Task: estimate the r2SCAN result for hexagonal Co6Ge6Hf (P6/mmm, No. 191) ((10-10)-plane biaxial strain: +1.6%).
Answer: density of states within about 0.4 eV of the Fermi level 0.606 states/eV per atom, energy relative to the unstrained cell 8.418 meV/atom and mean in-plane stress, positive in tension 6.371 GPa

Task: estimate the HSE06 result for Sr2LiAuIn4 (Amm2).
Answer: formation energy -0.47 eV per atom

Q: What does HSEsol give for monoclinic CF3GeI3 (C2/m, No. 12)?
A: The theoretical smallest direct gap is 2.764 eV.

Task: estimate the r2SCAN result for RbPtO6I (P312).
Answer: shear modulus (Hill average) 26.82 GPa, Young's modulus (Hill average) 70.01 GPa, elastic constant C11 168.1 GPa, elastic constant C12 87.46 GPa and elastic constant C13 21.91 GPa

Task: estimate the r²SCAN+D3(BJ) result for triclinic C5H4N2O3S2 (P-1, No. 2) (remark: doubtful).
Answer: hole mass (harmonic mean over directions) 1.846 m_e

Task: estimate the r2SCAN result for monoclinic AuNaTe2 (C2/m, No. 12).
Answer: volume 31.7 Å³ per atom

Task: estimate the rMGGAC result for monoclinic O6P4S (P21/c, No. 14).
Answer: hole mass (harmonic mean over directions) 1.111 m_e

Task: estimate the r²SCAN+SOC result for Ti2WGe2 (P4/mbm).
Answer: density of states within about 0.2 eV of the Fermi level 0.323 states/eV per atom

Task: estimate the SevenNet-l3i5 (machine-learned potential) result for monoclinic BiLuO4 (P2/c, No. 13) (remark: doubtful).
Answer: lowest optical phonon at the zone centre (negative if imaginary) 54.97 cm⁻¹

Task: estimate the SG4 result for rhombohedral Cu6Pb (R-3m, No. 166).
Answer: density of states within about 0.2 eV of the Fermi level 0.294 states/eV per atom

Q: What does HSE06 give for monoclinic AsBiPbRb2Sn (Pm, No. 6)?
A: The density is 5.625 g/cm³ and the mean distance to the nearest neighbour is 3.116 Å.

Task: estimate the PBEsol result for tetragonal Ag2CuSn (P4/mmm, No. 123).
Answer: volume 16.8 Å³ per atom